DFT results

| compound | system | theory | remark | 0 K thermochemical limit for the reaction [eV] |
|---|---|---|---|---|
| gas-phase ion-pair formation e⁻ + Ti(NMe2)(OH)3 → Ti(OH)3⁺ + NMe2⁻ + e⁻ | - | B2GP-PLYP-D3(BJ)//ωB97X-D3(BJ) | not checked against measurements | 9.96 |
| gas-phase dissociative electron attachment e⁻ + Ag(Me-amd) → Ag⁻ + Me-amd | Me-amd: N,N'-dimethylacetamidinato | PBE0-D3(BJ)//ωB97X-D3(BJ) | not checked against measurements | 0.62 |
| the gas-phase dissociative ionization e⁻ + PF2Cl → PF2 + Cl⁺ + 2 e⁻ | - | PBE0-D3(BJ)//ωB97X-D3(BJ) | not checked against measurements | 16.62 |
| gas-phase dissociative ionization e⁻ + GeMe3(iPr) → GeMe2(iPr) + CH3⁺ + 2 e⁻ | - | ωB97M-V//ωB97X-D3(BJ) | not checked against measurements | 13.18 |
| dissociative attachment process e + NH2F → H⁻ + NHF in the gas phase | - | PBE0-D3(BJ)//ωB97X-D3(BJ) | not checked against measurements | 3.07 |
| gas-phase dissociative electron attachment e⁻ + BCl2(NHMe) → BCl2⁻ + NHMe | - | B2GP-PLYP-D3(BJ)//ωB97X-D3(BJ) | not checked against measurements | 4.34 |
| gas-phase ion-pair formation e⁻ + Zr(MeCp)Me(OMe) → Zr(MeCp)Me⁺ + OCH3⁻ + e⁻ | - | PBE0-D3(BJ)//ωB97X-D3(BJ) | not checked against measurements | 9.14 |
| the gas-phase dissociative electron attachment e⁻ + SnEtCl3 → SnCl3 + C2H5⁻ | - | B2GP-PLYP-D3(BJ)//ωB97X-D3(BJ) | not checked against measurements | 3.10 |
| gas-phase dissociative electron attachment e⁻ + Mo(NtBu)Cl → MoCl⁻ + NtBu | - | B2GP-PLYP-D3(BJ)//ωB97X-D3(BJ) | not checked against measurements; a ground state's spin is unsure | 3.87 |
| gas-phase dissociative electron attachment e⁻ + Cu(acac)(PH3) → Cu(acac)⁻ + PH3 | acac: acetylacetonato | ωB97M-V//ωB97X-D3(BJ) | not checked against measurements | 1.00 |
| the gas-phase dissociative ionization e⁻ + TaF2Cl2 → TaF2Cl + Cl⁺ + 2 e⁻ | - | r2SCAN-D4//ωB97X-D3(BJ) | not checked against measurements | 17.44 |
| dissociative attachment process e + AsFBr → Br⁻ + AsF in the gas phase | - | PBE0-D3(BJ)//ωB97X-D3(BJ) | not checked against measurements | -0.45 |
| the gas-phase ion-pair formation e⁻ + MoO2(OMe) → MoO(OMe)⁺ + O⁻ + e⁻ | - | PBE0-D3(BJ)//ωB97X-D3(BJ) | not checked against measurements | 12.46 |
| the gas-phase dissociative ionization e⁻ + AsH(iPr) → AsH + iPr⁺ + 2 e⁻ | - | ωB97M-V//ωB97X-D3(BJ) | not checked against measurements | 9.53 |
| reaction ZrF4(CO)(g) + e⁻ → ZrF3(CO)⁺(g) + F⁻(g) + e⁻ | - | B2GP-PLYP-D3(BJ)//ωB97X-D3(BJ) | not checked against measurements | 10.25 |
| Li⁺ + F⁻ ion-pair channel in gas-phase electron–LiF collisions | - | r2SCAN-D4//ωB97X-D3(BJ) | not checked against measurements | 7.84 |
| gas-phase electron–CH2CHO collision process yielding the C2H3⁺ fragment ion, a neutral O atom and 2 free electrons | parent molecule: vinoxy radical | B2GP-PLYP-D3(BJ)//ωB97X-D3(BJ) | not checked against measurements | 13.95 |
| gas-phase dissociative ionization e⁻ + MoCpCl → MoCl + Cp⁺ + 2 e⁻ | - | B2GP-PLYP-D3(BJ)//ωB97X-D3(BJ) | not checked against measurements | 12.31 |
| gas-phase dissociative electron attachment e⁻ + 1-C4F8 → CF2CFCF2CF2 + F⁻ | parent molecule: octafluoro-1-butene | ωB97M-V//ωB97X-D3(BJ) | not checked against measurements | 2.04 |
| gas-phase dissociative ionization e⁻ + Si(O)Me2 → Si(O)Me⁺ + CH3 + 2 e⁻ | - | PBE0-D3(BJ)//ωB97X-D3(BJ) | not checked against measurements | 11.78 |
| dissociative attachment process e + SeH(CF3) → H⁻ + Se(CF3) in the gas phase | - | r2SCAN-D4//ωB97X-D3(BJ) | not checked against measurements | 2.58 |
| gas-phase electron-impact dissociative ionization Si(SH)3 + e⁻ → SH⁺ + Si(SH)2 + 2e⁻ | - | r2SCAN-D4//ωB97X-D3(BJ) | not checked against measurements | 12.50 |
| gas-phase ion-pair formation e⁻ + SnCl3(OPh) → SnCl3⁻ + OPh⁺ + e⁻ | - | PBE0-D3(BJ)//ωB97X-D3(BJ) | not checked against measurements | 6.89 |
| the gas-phase dissociative ionization e⁻ + GaMe(dmae) → GaMe + dmae⁺ (rearranged) + 2 e⁻ | dmae: 2-dimethylaminoethoxo | B2GP-PLYP-D3(BJ)//ωB97X-D3(BJ) | not checked against measurements | 7.76 |